First-principles data

CF4 (C2/c, #15), (3 1 -1) slab by r2SCAN+rVV10 => surface energy per unit area 0.10 J m⁻²
Zr2CaBaO6 (Imm2, #44) by r2SCAN => net magnetic moment μ 0.00 Bohr magnetons per atom
BiSb3S6 (P2_1/m, #11) by HSE06 => calculated Eg^dir 1.51 eV, bandgap calculated with spin–orbit coupling (SOC) 1.24 eV
Mn2ZnN (Cmcm), (001) surface by r2SCAN => work function φ 4.11 eV